Calculated properties

## FePt4Ni4 (I4/mmm)
r2SCAN results
magnetic moment: 0.9 μB/atom

## FeB (Cmcm)
r2SCAN results
longest Fe–neighbour distance in the first coordination sphere: 2.186 Å

## TaBiO5 (C2/c)
TM results
enthalpy of formation: -1.7 eV atom⁻¹

## Cd₂HgZnTe₄ (#156), shear strain of +4.5% between the [0001] and [112̄0] directions
HSE06 results
average nearest-neighbor distance ⟨dNN⟩: 2.769 Å
minimum distance from Cd to its nearest neighbors: 2.812 Å
longest Cd–neighbour distance in the first coordination sphere: 2.847 Å

## tetragonal Heusler FeRh₂Sn
HSE06 results
remark: not the ground state
magnetic moment: 0.0 μB/atom
lab value: saturation moment per atom = 0.925 μB (tetragonally distorted Heusler, 4.2 K)

## Bi₃SbGe₂O₁₀ (#1)
PBEsol results
electron band mass: 0.49 m_0

## MoGeO₂ (#12), (010)-plane biaxial strain: -1%
TPSS results
remark: doubtful
mean density of states in a window of roughly ±0.2 eV centred on EF: 0.336 states/eV per atom

## InP (#225), keeping the ScP lattice
MS2 results
mean density of states in a window of roughly ±0.2 eV centred on EF: 0.445 states/eV per atom
average Fermi velocity: 7.481 10⁵ m/s